Simulation summary

formula  symmetry  case  functional  remark  result
zinc-blende GaAs  -  complex of As on the Ga site and a missing Ga atom (AsGa–VGa), total spin moment of 1 μB in the 0 charge state and 0 μB in the -1 charge state  HISS  such values missed their lab check  E_rel (q = 0, from the q = -1 geometry) 0.22 eV; HR factor, q = 0, starting at the q = -1 geometry 17; accepting-mode phonon energy ħΩ for charge state 0, along the 0/-1 configuration coordinate 13 meV; E_rel (q = -1, from the q = 0 geometry) 0.35 eV; HR factor, q = -1, starting at the q = 0 geometry 24; accepting-mode phonon energy ħΩ for charge state -1, along the 0/-1 configuration coordinate 14 meV
rutile SnO2  P42/mnm, no. 136  substitutional Cu on the Sn site (CuSn), total spin moment of 2 μB in the -1 charge state and 1 μB in the -2 charge state  DD-r2SCAN  such values missed their lab check  E_rel (q = -1, from the q = -2 geometry) 0.90 eV; HR factor, q = -1, starting at the q = -2 geometry 15; accepting-mode phonon energy ħΩ for charge state -1, along the -1/-2 configuration coordinate 53 meV; E_rel (q = -2, from the q = -1 geometry) 0.94 eV; HR factor, q = -2, starting at the q = -1 geometry 17; accepting-mode phonon energy ħΩ for charge state -2, along the -1/-2 configuration coordinate 50 meV
bixbyite In2O3  -  substitutional Te on the O site (TeO), total spin moment of 0 μB in the +2 charge state and 1 μB in the +1 charge state  DD-r2SCAN  one charge is never the lowest (negative U); from an extrapolated curve; such values missed their lab check  E_rel (q = +1, from the q = +2 geometry) 1.12 eV; HR factor, q = +1, starting at the q = +2 geometry 42
beta-Si3N4  -  complex of substitutional O on the N site and a missing N atom (ON–VN), at N sites with 3 Si neighbors (average 1.73 Å) and 3 Si neighbors (average 1.74 Å), spin moment 1 μB in the +1 charge state and 0 μB in the 0 charge state  r2SCAN  one charge is never the lowest (negative U); such values missed their lab check  E_rel (q = +1, from the q = 0 geometry) 0.93 eV; HR factor, q = +1, starting at the q = 0 geometry 18; accepting-mode phonon energy ħΩ for charge state +1, along the +1/0 configuration coordinate 46 meV; E_rel (q = 0, from the q = +1 geometry) 1.07 eV; HR factor, q = 0, starting at the q = +1 geometry 18; accepting-mode phonon energy ħΩ for charge state 0, along the +1/0 configuration coordinate 52 meV